Computed values

| Crystal | Space group | Theory | Threshold energy for direct absorption of 1 per micrometer [eV] | Theoretical blueshift of the absorption onset from the bandgap [eV] | Threshold energy for direct absorption of 10 per micrometer [eV] | Linear absorption coefficient (direct transitions, 589 nm) [per μm] | Theoretical maximum power conversion efficiency of a 0.5 μm thick solar cell from direct absorption [%] |
|---|---|---|---|---|---|---|---|
| GdAtBr$_2$ | C2/m | r2SCAN+rVV10 shifted to the HSE06 gap | 4.14 | 0.38 | 4.25 | 0.00 | 0.0 |
| cristobalite-type GeO$_2$ | P4$_1$2$_1$2 | r2SCAN shifted to the HSE06 gap | 5.90 | 0.45 | 6.31 | 0.00 | 0.0 |
| AgCdAlF$_6$ | P$\bar{3}$1c | r2SCAN shifted to the HSE06 gap | 4.73 | 0.66 | 7.64 | 0.00 | 0.0 |
| Cs$_2$KPbF$_8$ | P2/m | r2SCAN shifted to the HSE06 gap | 4.15 | 0.05 | 4.99 | 0.00 | 0.0 |
| K$_2$SnBr$_4$ | P2$_1$2$_1$2 | r2SCAN+rVV10 shifted to the HSE06 gap | 3.56 | 0.53 | 4.21 | 0.00 | 0.9 |
| Rb2OSeCl4 | Cmcm | r2SCAN+rVV10 shifted to the HSE06 gap | 4.15 | 0.16 | 4.20 | 0.00 | 0.0 |
| C$_5$H$_4$CdN$_{10}$ | P$\bar{1}$ | r2SCAN+rVV10 shifted to the HSE06 gap | 3.68 | 0.06 | 4.78 | 0.00 | 0.5 |
| Li$_3$CuO$_2$ | Ibam | r2SCAN shifted to the HSE06 gap | 3.42 | 0.28 | 4.58 | 0.00 | 1.7 |
| CeHf$_3$O$_8$ | P$\bar{1}$ | r2SCAN shifted to the HSE06 gap | 4.01 | 0.08 | 4.19 | 0.00 | 0.0 |
| Ca$_4$Te$_3$I$_2$ | C2/m | r2SCAN+rVV10 shifted to the HSE06 gap | 3.41 | 0.56 | 3.68 | 0.00 | 1.7 |
| C$_{30}$H$_{28}$N$_6$NiO$_4$S$_2$ | P$\bar{1}$ | r2SCAN+rVV10 shifted to the HSE06 gap | 2.98 | 0.12 | 3.15 | 0.00 | 4.8 |
| CsNaZnS$_2$ | C2/c | r2SCAN+rVV10 shifted to the HSE06 gap | 3.77 | 0.11 | 4.75 | 0.00 | 0.4 |